HgMg2Te6Zn3 (P3m1, #156); DFT (r2SCAN); m_e*: 0.10 mₑ
Gd3K2RbS6 (C2/m, #12); DFT (r2SCAN) (remark: doubtful); m_e*: 0.55 mₑ
Ca4F4SSe (C2/m, #12); DFT (r2SCAN); m_e*: 0.62 mₑ
Cl6K2S (C2/m, #12); DFT (r2SCAN) (remark: doubtful); m_e*: 0.51 mₑ
AlGaSe5 (I-4, #82); hybrid DFT (HSE06) (remark: doubtful); m_e*: 0.26 mₑ
HgRb2Te (Fm-3m, #225); DFT (LDA); m_e*: 0.30 mₑ
BrIIn2S2 (Pmm2, #25); HSE06+D3(BJ) (remark: doubtful); m_e*: 0.64 mₑ
AsHf2PRh2 (P-4m2, #115); DFT (LDA); m_e*: 0.23 mₑ
MgAu2SiSe4 (I-42m); HISS+SOC; m_e*: 0.13 mₑ
Bi2GeSe4 (R3m, #160); DFT (r2SCAN); m_e*: 0.27 mₑ
AlIn2N4Sc (C2/m, #12); DFT (r2SCAN); m_e*: 0.21 mₑ
AgS4ScZr (Imma, #74); r2SCAN+rVV10; m_e*: 0.34 mₑ
Hg4PbSe2Te3 (I-4m2, #119); HISS; m_e*: 0.13 mₑ
AgPPb (R3m, #160); mBJ; m_e*: 0.11 mₑ
Br6KNaSn2 (R3, #146); TASK; m_e*: 0.87 mₑ
CsRb2Ir3Te6 (Cm); DFT-PBEsol (remark: doubtful); m_e*: 0.25 mₑ
AlCu2InO16W4 (C2, #5); LDA+U; m_e*: 1.75 mₑ
BaBrO6RbSr (R3m, #160); rMS-RPBEl; m_e*: 0.81 mₑ
F8Li5Y (I-4m2, #119); r2SCAN+SOC; m_e*: 0.75 mₑ
Cd3HgSSeTe2 (Cm, #8); DFT (r2SCAN); m_e*: 0.06 mₑ
CdMg2Se4Zn (P-42m, #111); DFT (r2SCAN); m_e*: 0.17 mₑ
As5GaSb4 (Cm, #8); r2SCAN+D4+SOC (remark: doubtful); m_e*: 0.59 mₑ
strontium hexafluorotitanate (R-3m, #166); DFT (LDA); m_e*: 3.83 mₑ
Li2NaP (R3m, #160); SG4; m_e*: 0.16 mₑ
Cd5S2Se2Te (R3m, #160); DFT (r2SCAN); m_e*: 0.10 mₑ
BiCs2I6In (R-3, #148); DFT-PBEsol; m_e*: 0.11 mₑ
BrF3PdRb2 (Amm2, #38); DFT-PBEsol (remark: doubtful); m_e*: 1.51 mₑ
AsCs4PZn (R3m, #160); mBJ; m_e*: 0.39 mₑ
Ag2Cl4Zn (I-4, #82); DFT (r2SCAN); m_e*: 0.38 mₑ
Al4As3P (Pmm2, #25); DFT (r2SCAN); m_e*: 0.31 mₑ
In3BP3As (Cm); HISS; m_e*: 0.18 mₑ
Ag2KRbSe2 (P-3m1, #164); DFT (r2SCAN); m_e*: 0.09 mₑ